First-principles data

formula  space group  system  functional  remark  result
LaAgV2O6  P4/mmm  at 4 GPa  DFT (PBE)  doubtful  spin polarisation near the Fermi level 75.32 %
orthorhombic Mg₃SSeTe  Imm2, No. 44  -  HSE06@PBE  -  computed band gap 2.74 eV